Task: estimate the GGA-PBE result for the (010) face of W2Si3Ge [#38] (6.9 Å thin film).
Answer: surface energy γ 2.05 J m⁻²

Task: estimate the GGA-PBE result for the (001) face of Cu2NiSn [#63] (8.7 Å thin film).
Answer: surface energy γ 0.98 J m⁻²